DFT results

Q: What does r2SCAN+D3(BJ)+SOC give for ZrPtZn (Cmcm)?
A: The density of electronic states g(E) within roughly 0.2 eV on either side of the Fermi level is 0.470 states/eV per atom.

Q: What does DFT-LDA give for TaWMo2P4 (#42)?
A: The density of electronic states g(E) within roughly 0.2 eV on either side of the Fermi level is 0.402 states/eV per atom.

Q: What does r2SCAN meta-GGA give for CoCuAg8 (#65) (in the CoCuPt8 lattice) (remark: doubtful)?
A: The density of electronic states g(E) within roughly 0.2 eV on either side of the Fermi level is 0.252 states/eV per atom.

Task: estimate the HSE06 hybrid DFT result for Cr6AlGe (#200).
Answer: density of electronic states g(E) within roughly 0.2 eV on either side of the Fermi level 0.533 states/eV per atom, GH 142.3 GPa, polycrystalline Young's modulus (Hill) 360.3 GPa, C11 495.2 GPa, C12 137.0 GPa and C44 122.0 GPa

Task: estimate the TM result for RuRhPtAl3 (#38) (+1.5% equibiaxial strain in (001)).
Answer: density of electronic states g(E) within roughly 0.2 eV on either side of the Fermi level 0.229 states/eV per atom

Q: What does r2SCAN meta-GGA give for ScAuIn (#216)?
A: The density of electronic states g(E) within roughly 0.2 eV on either side of the Fermi level is 1.032 states/eV per atom, the Fermi-surface average of vF is 2.956 10⁵ m/s, the GH is 24.35 GPa, the polycrystalline Young's modulus (Hill) is 67.13 GPa, the C11 is 126.7 GPa and the C12 is 74.62 GPa.

Task: estimate the r2SCAN+SOC result for Ru2N (#166) (at p = 8 GPa).
Answer: density of electronic states g(E) within roughly 0.2 eV on either side of the Fermi level 1.015 states/eV per atom and Fermi-surface average of vF 4.411 10⁵ m/s

Task: estimate the HSE06 hybrid DFT result for In2HgTe2 (#11).
Answer: density of electronic states g(E) within roughly 0.2 eV on either side of the Fermi level 0.311 states/eV per atom

Task: estimate the LAK result for CoPtSi4 (#123) (at p = 9 GPa).
Answer: density of electronic states g(E) within roughly 0.2 eV on either side of the Fermi level 0.211 states/eV per atom

Q: What does DFT (PBEsol) give for In2AlSb3 (Cm)?
A: The density of electronic states g(E) within roughly 0.2 eV on either side of the Fermi level is 0.409 states/eV per atom.

Q: What does r2SCAN+SOC give for Ti3GaAl2 (Cmmm)?
A: The density of electronic states g(E) within roughly 0.2 eV on either side of the Fermi level is 0.729 states/eV per atom.

Q: What does HSE06 hybrid DFT give for LiPtGa (#194)?
A: The density of electronic states g(E) within roughly 0.2 eV on either side of the Fermi level is 0.282 states/eV per atom.